[HSE06 ΔSCF on r²SCAN+rVV10 geometries] clean monoclinic HfO2(-111) slab, surface Hf atom (bonded to 6 O, and to N of the adsorbate; 1.3 Å below the adsorbate-free surface's top heavy atom; one of 2 alike) beside reacted benzotriazole (split into C6H4N3 (on Hf) and H (on O)), surface coverage 0.76 nm⁻² (remark: its lab check passed, but had no case like this; its calibration, in a metal, may not carry over; other products may be lower; less sure for a transition metal in a compound): core-level Hf 4f7/2 binding energy (from the vacuum level of the adsorbate-free surface, calibrated to one measured line) = 21.48 eV